Simulation summary

W_Ga defect near the interface between amorphous HfO2 and the amorphous InGa3Zn2O8 beneath it, 5.8 angstroms inside the InGa3Zn2O8 (amorphous) from interface 1 / r²SCAN (remark: one site in one model; shallow levels aren't counted; includes a wider rearrangement of the stack) / only stable charge state within the gap of amorphous InGa3Zn2O8: 3 e